First-principles data

[r2SCAN+D4] rhombohedral Al₂Te₃ (R3̄m): shear modulus = 20 GPa, Young's modulus = 49 GPa
[r2SCAN] rhombohedral Gd₇MnSc₈O₁₆ (R3̄m): bulk modulus = 115 GPa
[r2SCAN] Ta2V2C3 (C2/m): bulk modulus = 249 GPa
[PBE0] rhombohedral MgHfO₃ (R3c): theoretical band gap = 7.65 eV
[the study of a defect (r2SCAN, against HSE06's band edges)] monoclinic YMoN₃ (C2/c), Mg replacing Y (MgY): defect's formation energy in mid-gap, under the growth that favours it = 3.18 eV
[r2SCAN+rVV10] monoclinic Zn₂Si₂AsP₃ (C2): volume = 19.4 Å³ per atom
[r2SCAN] tetragonal Y₃Ge₂(111) (P4/mbm): surface energy = 1.18 J/m²
[r2SCAN] orthorhombic Y₂AsS (Pnma): magnetic moment = 0.00 μB per atom